At the DFT-PBEsol level, rhombohedral ordered Sn0.5Si0.5O2 (R-3m, #166) shows a computed band gap of 2.6 eV.
At the DFT-PBE level, tetragonal hafnium niobium oxide (Hf3NbO8) (P-4m2, #115) (-0.8% biaxial strain in the (110) plane) shows a computed band gap of 0.0 eV.